Simulation summary

[HSE] diamond-cubic germanium [#227], vacancy–vacancy defect pair (v(Ge)–v(Ge)), at the measured lattice, charge -2, spin 1, about C2h symmetry, nucleus: Ge with 4 Ge at 2.45 to 2.46 Å, 6.71 Å from the atom with the most spin, mean of 2 alike (remark: the ground state is unsure; probably depends on the cell's size; the isotropic part lacks core polarization): principal ⁷³Ge hyperfine value (smallest in size) = -5.45 MHz, principal ⁷³Ge hyperfine value (middle in size) = -5.55 MHz, principal ⁷³Ge hyperfine value (largest in size) = -6.39 MHz
[HSE] zinc-blende Si0.5Ge0.5, H–vacancy defect pair (H(i)–v(Si)), an ordered alloy, charge -1, spin 1, about C3v symmetry, nucleus: Ge with 3 Si at 2.40 to 2.43 Å and 1 H at 2.74 Å, with the most spin, mean of 3 alike (remark: the isotropic part lacks core polarization): principal ⁷³Ge hyperfine value (smallest in size) = -97.0 MHz, principal ⁷³Ge hyperfine value (middle in size) = -97.3 MHz, principal ⁷³Ge hyperfine value (largest in size) = -118 MHz